DFT results

SrAgIn2 [R-3m]
functional: DFT (r2SCAN)
atomic volume: 28.7 Å³/atom

La5CoAu2 [Pbam], (010) surface, 12.4 Å film
functional: HSEsol
theoretical E$_{gap}$: 0.00 eV

SrOsO$_{3}$ (001) [C2/m], 16.4 Å film
functional: hybrid DFT (HSE06)
theoretical direct band gap: 0.580 eV

Cs$_{2}$ThCl$_{6}$ (111) [Fm$\bar{3}$m], 18.5 Å film
functional: HSEsol
theoretical E$_{gap}$: 6.54 eV

Ca$_{4}$La$_{3}$YIr$_{4}$Zn$_{4}$ [C2]
functional: HSEsol+SOC
theoretical E$_{gap}$: 0.00 eV

Mg$_{6}$TiO$_{8}$ [Fm$\bar{3}$m], substitutional gallium impurity at the magnesium site, 16.7% Ga
functional: LDA+SOC
remark: doubtful
net spin magnetic moment per cell: 0.270 μ_B
max. atomic spin moment m$_{s}$: 0.228 μ_B
largest single-atom μ$_{orb}$ (magnitude): 0.006 μ_B

In$_{2}$GaSb$_{3}$ [C2/m], substitutional tin impurity at the gallium site, 1 in 4
functional: hybrid DFT (HSE06)
electronic density of states near the Fermi level (within about 0.4 eV): 0.308 states/eV per atom

Co3Pd3Ni [R3m]
functional: PET-OMat-S (machine-learned potential)
minimum optical phonon frequency ω$_{min}$ at the Γ point (imaginary modes negative): 49.34 cm⁻¹